Computed values

formula & case & functional & shortest N–In bond length, q = 0 [Å] & shortest N–In bond length, q = -1 [Å] \\
\hline
γ-InSe & interstitial N & r2SCAN+rVV10 & 2.10 & 2.12 \\